DFT results

adsorbate-free W(110) against non-crystalline Si3N4 with 4.3 NH2 and 4.3 NH per square nanometre, initial uptake of MoCl5 after the inhibitor thiophene (100 Pa; a layer with a one-molecule gap in each cell wherever it stays), precursor at 10 Pa | transition-state theory on r²SCAN+rVV10 (no better than guessing on published processes) (remark: this method missed its lab check on sticking probabilities; first steps on ideal surfaces, not a film's selectivity; one patch of a glass that a learned potential made; the slab has a lower form; this approach missed its lab check on selectivity; uptake on Si3N4 may be too high; uptake on W(110) may be too high) | log10 of the uptake rate on W(110) over that on Si3N4 (250 °C): 0.0 | log10 of the uptake rate on W(110) over that on Si3N4 (400 °C): 0.1 | log10 of the uptake rate on W(110) over that on Si3N4 (550 °C): 0.5